{"compound": "monoclinic zirconia", "space_group": "P2₁/c", "system": "indium replacing zirconium, charge 0, spin 1/2, about C1 symmetry, nucleus: Zr with 7 O at 2.06 to 2.28 Å, 2.13 Å from the atom with the most spin", "method": "PBEsol on HSE06 geometries", "remark": "a lower, rearranged state exists; the isotropic part is numerically unsure by about 3 MHz; the isotropic part lacks core polarization", "isotropic component of the ⁹¹Zr hyperfine tensor [MHz]": 6.95}